1. LiMnO(AsO4) [P-1], at 300 K: r²SCAN+U frequency below which heat is carried in 100 nm grains (50%) 102 cm-1, frequency below which heat is carried in 100 nm grains (90%) 351 cm-1
2. MnRh2Se4 [Fd-3m]: r2SCAN meta-GGA highest phonon frequency 259 cm-1, highest longitudinal phonon frequency at gamma 256 cm-1, mean phonon frequency 177 cm-1, Debye temperature of the mean phonon frequency 340 K, widest phonon gap 0 cm-1, zero point energy 33.0 meV/atom